{"formula": "Cu4Au4Ga", "sg": "I4/mmm, tetragonal", "xc": "r²SCAN", "Au quadrupolar coupling magnitude [MHz]": 93.1, "max. NQR freq. (Au) [MHz]": 46.6}
{"formula": "CsHg3F9", "sg": "P6/mmm", "xc": "r²SCAN", "Hg quadrupolar coupling magnitude [MHz]": 55.1, "max. NQR freq. (Hg) [MHz]": 31.3}
{"formula": "HfAuGe2", "sg": "P4/nmm, tetragonal", "xc": "r²SCAN", "Au quadrupolar coupling magnitude [MHz]": 92.4, "max. NQR freq. (Au) [MHz]": 46.2}
{"formula": "ZrIr", "sg": "P2_1/m, monoclinic", "xc": "r²SCAN", "Ir quadrupolar coupling magnitude [MHz]": 160, "max. NQR freq. (Ir) [MHz]": 81.2}
{"formula": "La2Rh3AuAs4", "sg": "P-4m2", "xc": "r²SCAN", "Au quadrupolar coupling magnitude [MHz]": 38.5, "max. NQR freq. (Au) [MHz]": 19.3}
{"formula": "LuOsB4", "sg": "Pbam", "xc": "r²SCAN", "Os quadrupolar coupling magnitude [MHz]": 132, "max. NQR freq. (Os) [MHz]": 70.4}
{"formula": "Ba2MgZn4Ga3", "sg": "P-4m2, tetragonal", "xc": "r²SCAN", "Mg quadrupolar coupling magnitude [MHz]": 1.25, "max. NQR freq. (Mg) [MHz]": 0.375}
{"formula": "LiHgPu2O8", "sg": "Cmmm, orthorhombic", "xc": "r2SCAN+U", "Hg quadrupolar coupling magnitude [MHz]": 507, "max. NQR freq. (Hg) [MHz]": 254}
{"formula": "TiIr2Cu", "sg": "P4/mmm, tetragonal", "xc": "r²SCAN", "Ir quadrupolar coupling magnitude [MHz]": 297, "max. NQR freq. (Ir) [MHz]": 154}
{"formula": "NiRh6Ir", "sg": "C2/m, monoclinic", "xc": "r²SCAN", "Ir quadrupolar coupling magnitude [MHz]": 37.6, "max. NQR freq. (Ir) [MHz]": 21.4}
{"formula": "BaIrInGe", "sg": "P4/nmm", "xc": "r²SCAN", "Ir quadrupolar coupling magnitude [MHz]": 232, "max. NQR freq. (Ir) [MHz]": 116}
{"formula": "PuNCl", "sg": "R-3m, rhombohedral", "xc": "r2SCAN+rVV10", "Cl quadrupolar coupling magnitude [MHz]": 4.95, "max. NQR freq. (Cl) [MHz]": 2.50}
{"formula": "SrAuGa", "sg": "P-6m2", "xc": "r²SCAN", "Au quadrupolar coupling magnitude [MHz]": 502, "max. NQR freq. (Au) [MHz]": 251}
{"formula": "NiPd6Cu2", "sg": "Fmmm, orthorhombic", "xc": "r²SCAN", "Cu quadrupolar coupling magnitude [MHz]": 4.39, "max. NQR freq. (Cu) [MHz]": 2.29}
{"formula": "BaHgMnCl4", "sg": "P21/m", "xc": "r2SCAN+U+rVV10", "Hg quadrupolar coupling magnitude [MHz]": 28.1, "max. NQR freq. (Hg) [MHz]": 15.2}
{"formula": "Zr2IrGa2", "sg": "P4/mbm, tetragonal", "xc": "r²SCAN", "Ir quadrupolar coupling magnitude [MHz]": 295, "max. NQR freq. (Ir) [MHz]": 147}
{"formula": "Sc2IrAuGa4", "sg": "Amm2, orthorhombic", "xc": "r²SCAN", "Au quadrupolar coupling magnitude [MHz]": 219, "max. NQR freq. (Au) [MHz]": 112}
{"formula": "SrIrPtGa2", "sg": "P4/nmm", "xc": "r²SCAN", "Ir quadrupolar coupling magnitude [MHz]": 254, "max. NQR freq. (Ir) [MHz]": 127, "Vzz(Pt) [×10²¹ V/m²]": 17.2, "Pt quadrupolar asymmetry parameter ηQ": 0.00}
{"formula": "Na2GeOsO6", "sg": "P1", "xc": "r²SCAN", "Os quadrupolar coupling magnitude [MHz]": 439, "max. NQR freq. (Os) [MHz]": 226}
{"formula": "NiIrAsO6", "sg": "P-31c, trigonal", "xc": "r2SCAN+U", "Ir quadrupolar coupling magnitude [MHz]": 76.2, "max. NQR freq. (Ir) [MHz]": 38.1}
{"formula": "BaAu(HF2)F4", "sg": "P-1", "xc": "r²SCAN", "Au quadrupolar coupling magnitude [MHz]": 240, "max. NQR freq. (Au) [MHz]": 125}
{"formula": "NiPd3Ga", "sg": "C2/m, monoclinic", "xc": "r²SCAN", "Ga quadrupolar coupling magnitude [MHz]": 18.8, "max. NQR freq. (Ga) [MHz]": 10.3}
{"formula": "Ni2IrZn6", "sg": "P-3m1, trigonal", "xc": "r²SCAN", "Ir quadrupolar coupling magnitude [MHz]": 106, "max. NQR freq. (Ir) [MHz]": 53.2}
{"formula": "Ba2GeIr3O12", "sg": "R-3m, rhombohedral", "xc": "r²SCAN", "Ge quadrupolar coupling magnitude [MHz]": 0.603, "max. NQR freq. (Ge) [MHz]": 0.101, "Vzz(Ir) [×10²¹ V/m²]": -24.5, "Ir quadrupolar asymmetry parameter ηQ": 0.12, "Ir quadrupolar coupling magnitude [MHz]": 482, "max. NQR freq. (Ir) [MHz]": 242}